Calculated properties

| Formula | Space group | Case | Method | Remark | Result |
|---|---|---|---|---|---|
| titanium-doped R3m InGaZnO4 with a dopant concentration of 1.4×10²¹ cm⁻³ (11.1% of the indium sites) | - | crystal with Ga and Zn in separate layers, periodic array of neutral dopants, at the undoped r2SCAN lattice, no spin-orbit coupling | TASK on r2SCAN geometries | not checked against measurements; dopant states pin the Fermi level, so the carrier count is an estimate | Fermi level above the conduction band edge (undoped host with as many electrons in rigid bands) 0.564 eV; density of states at the Fermi level (undoped host with as many electrons in rigid bands) 9.9e+20 per eV per cm³ |
| bare Cu(111) | - | reaction HfCl4 → HfCl3* + Cl* at a full inhibitor layer of pyrrole (bound by pyrrole → C4H4N* + ½ H2; 4.0 per nm²), 1.48 nm² cell | r2SCAN+rVV10 | not checked against measurements; an unconfirmed saddle; the inhibitors move aside, over an unknown barrier | transition-state energy (relative to the separated reactants) -0.68 eV; activation barrier (from the adsorbed state) 0.53 eV; shift of the transition-state energy by the inhibitor (inhibited less uninhibited surface, each at its best site) 0.43 eV |
| Si(111) with a full layer of H, one on each top Si atom | - | etch step (*Si)3SiH + H2O(g) + H2O(g) → (*Si)2SiH(OH) + *SiH + H2O(g) (H2O breaking the Si-Si back bond, with a second H2O as the proton's relay), 1.15 nm² cell | transition-state theory on ωB97M-V//r2SCAN+rVV10 with a CCSD(T) cluster correction | r2SCAN+rVV10 missed its lab check on barriers | log10 of the rate constant of crossing the barrier in s⁻¹ (from the adsorbed state, 25 °C) -32.8; log10 of the rate constant of crossing the barrier in s⁻¹ (from the adsorbed state, 250 °C) -14.7; log10 of the rate constant of crossing the barrier in s⁻¹ (from the adsorbed state, 600 °C) -5.1 |
| low-density a-InGaZnO4 model with ρ = 4.75 g·cm⁻³ | - | H on metal at interstitial H (charge -1) | LAK on r2SCAN geometries | such values missed their lab check, which had only other elements; a learned potential made the glass; some sites aren't minima in HSE06; some sites include a lasting rearrangement of the glass; most sites probably have a lower form | size of the quadrupole coupling C_Q of ²H (mean over 32 sites) 0.064 MHz; size of the quadrupole coupling C_Q of ²H (lowest of 32 sites) 0.034 MHz; size of the quadrupole coupling C_Q of ²H (highest of 32 sites) 0.096 MHz; scatter (1σ) of the size of the quadrupole coupling C_Q of ²H (over 32 sites) 0.015 MHz; size of the quadrupole coupling C_Q of ²H (mean over the 8 sites where it's bonded to 1 Ga) 0.079 MHz; size of the quadrupole coupling C_Q of ²H (mean over the 3 sites where it's bonded to 1 Ga and 1 Zn) 0.064 MHz |
| gas-phase dissociative electron attachment e⁻ + disilazane → SiH3NH + SiH3⁻ | - | - | ωB97M-V//ωB97X-D3(BJ) | not checked against measurements | thermochemical threshold energy at 0 K 3.21 eV |
| germanium | - | point defect V_Ge, net spin 0 μB at charge 0 and 1 μB at charge -1 | DD-r2SCAN | the spin is unsure; depends on the cell's size; such values missed their lab check | relaxation energy (charge 0, from the geometry of charge -1) 0.02 eV; Huang Rhys factor (charge 0, from the geometry of charge -1) 5.2; effective phonon energy (charge 0, along the 0/-1 configuration coordinate) 4 meV; relaxation energy (charge -1, from the geometry of charge 0) 0.03 eV; Huang Rhys factor (charge -1, from the geometry of charge 0) 3.4; effective phonon energy (charge -1, along the 0/-1 configuration coordinate) 9 meV |
| amorphous oxide of In and Zn in the atomic ratio 5:1 | - | In atom (bonded to 5 O; 2.44 Å from the defect) at interstitial H (charge +1; as a hydroxyl; nearest metals In at 2.4 Å, In at 2.5 Å, In at 2.6 Å, In at 2.8 Å and In at 3.3 Å) | LAK on r2SCAN geometries | such values missed their lab check, which had only other elements; a learned potential made the glass | quadrupole coupling C_Q of ¹¹⁵In 168 MHz |
| one sodium atom on an unsupported 1T-ZrS2 monolayer with two sulfur vacancies, one on each side, at the closest possible distance | - | where it lands | r2SCAN+rVV10 | - | Bader charge of Na 0.91 e; shortest Na-S distance 2.80 Å; shortest Na-Zr distance 3.34 Å |
| wurtzite ZnO with 8.33% Be on the cation sublattice | - | (0001) film at -3% biaxial strain, one quasi-random Zn44Be4O48 cell, single domain | r2SCAN+rVV10 | not checked against measurements | piezoelectric constant e33 0.94 C/m²; piezoelectric constant e31 -0.85 C/m²; piezoelectric constant e15 -0.65 C/m²; piezoelectric constant e31,f of a clamped film -1.27 C/m² |
| pristine Pt(111) | - | one impact of a neutral 4 eV Xe atom, incident at 45° from the normal, on a line that passes 1.40 Å from Pt at the top and 1.12 Å from Pt at the top, slab at 0 K, depths below the host's highest atom, negative above it | r2SCAN molecular dynamics | one trajectory, not a mean | gain in potential energy (at 466.8 fs) 0.76 eV; gain in potential energy (at 508.8 fs) 0.66 eV |
| a-HfO2 slab with 6.7 surface OH per nm² | - | reaction [C4H10N]* + HfCp(NMe2)3 → NMe2* + [C4H10N]Hf(C5H5)(NMe2)2 (HfCp(NMe2)3 = (cyclopentadienyl)tris(dimethylamido)hafnium) at a full inhibitor layer of butylamine (bound by BuNH2 + OH* → C4H10N* + H2O; 4.2 per nm²), less one molecule per cell,, 1.19 nm² cell, gas at 10 Pa | transition-state theory on rev-vdW-DF2//r2SCAN+rVV10 | not checked against measurements; from a constrained structure, not a true saddle; in the adsorbed product the ligand only bridges to the surface; one patch of a glass that a learned potential made; the constraint may raise the top; with estimated vibrations | log10 of the net rate per site in s⁻¹, ignoring competing reactions (150 °C) -17.1; log10 of the net rate per site in s⁻¹, ignoring competing reactions (250 °C) -15.2; log10 of the net rate per site in s⁻¹, ignoring competing reactions (350 °C) -13.9 |
| Al at the Σ5 (001) twist grain boundary in fcc Ir | - | one solute atom per 0.74 nm² | RPBE | only its sign in r2SCAN was checked against measurements | Rice-Wang change in the work of separation per solute atom (negative if embrittling) (solute at its most stable site on either fracture surface) -0.18 eV |
| WCl6 adsorbed on bare anatase TiO2(101) | - | coverage 0.86 per nm², intact | RPBE-D3//r2SCAN+rVV10 | not checked against measurements; at best metastable, as a reacted form is lower in r2SCAN+rVV10 | adsorption energy (negative if bound) -0.65 eV |
| amorphous oxide with a metal composition of In:Ga:Zn = 2:1:1 | - | In atom (with a share of the trapped electrons; neighbours O at 2.11, 2.17, 2.28, 2.40 and 2.44 Å; nearest metal Zn at 2.81 Å; 2.78 Å from the defect) at interstitial H (charge -1; as a hydroxyl; nearest metals Ga at 2.3 Å, Zn at 2.5 Å, In at 2.7 Å, In at 2.8 Å and Zn at 2.8 Å) | DFT-r2SCAN | not checked against measurements; a learned potential made the glass; it may ionize in a larger cell; metals trap two of the electrons, and in HSE06 such forms are almost never as stable as charge +1; includes a lasting rearrangement of the glass; without the cell's charged background, about 0.2 eV higher per unit of positive charge; with the core hole its sign may differ | initial-state In 1s binding-energy shift (relative to its element's mean in the defect-free film) 0.61 eV; initial-state In 1s binding-energy shift (relative to the same atom without the defect) 0.56 eV |
| gas-phase dissociative electron attachment e⁻ + InEt2 → InEt⁻ + C2H5 | - | - | PBE0-D3(BJ)//ωB97X-D3(BJ) | not checked against measurements | thermochemical threshold energy at 0 K 0.64 eV |
| Pd2LaGe2 | I4/mmm | r2SCAN structure | LAK + Boltzmann transport with a constant relaxation time | the same calculation in r2SCAN missed its lab check on Hall coefficients for a constant mean free path | ordinary weak-field Hall coefficient at 295 K (negative if electron-like) (field along a) 1.94 ×10⁻¹⁰ m³/C; ordinary weak-field Hall coefficient at 295 K (negative if electron-like) (field along c) -1.90 ×10⁻¹⁰ m³/C; ordinary weak-field Hall coefficient at 295 K (negative if electron-like) (averaged over directions) 0.659 ×10⁻¹⁰ m³/C |